Computed values

monoclinic ScRuPb₂O₆ in P2₁/c, Va_Sc⁰, calculated in a cell of 40 atoms by PBEsol (remark: not the ground state) -> mean outward shift of the defect site's first shell of neighbours 0.124 Å, largest shift of a host atom 0.572 Å
Y2Co2Zn in Immm, Pt substituting for Co, 1 in 12 by r²SCAN -> lattice constant a 4.201 Å, lattice constant b 5.332 Å, lattice constant c 8.280 Å, mean distance from the doped site to its nearest neighbour 2.555 Å, change in volume per atom 2.684 %
monoclinic AgInSe₂O₈ in C2/m by MACE-MPA-0 (machine-learned potential) -> energy of formation -0.94 eV per atom
Nb2VMo in F-43m, (110) surface, 8.9 Å film by r²SCAN -> density of states within about 0.2 eV of the Fermi level 1.068 states/eV per atom
Mg5STe4 in I-4m2 by PBEsol -> mean electron mass 0.20 electron masses
tetragonal YPtZnAl₂(100) surface in I4mm, thickness t = 12.2 Å by r²SCAN -> mean distance to the nearest neighbour 2.587 Å, distance between the film's outermost nuclei 10.51 Å, shortest distance between two atoms 2.423 Å
LiNbO3-type zinc metagermanate, Fe_Zn, 1/8 substitution by r²SCAN (remark: doubtful: the run may have ended in a false, metastable or unconverged electronic or spin state) -> net spin moment of the cell 4.074 μB
trigonal PoBiBr in P3m1 by r2SCAN+D3(BJ) -> lattice constant a 4.347 Å, lattice constant c 6.575 Å, density 7.683 g/cm³, mean distance to the nearest neighbour 3.110 Å, mean spacing of the layers 6.575 Å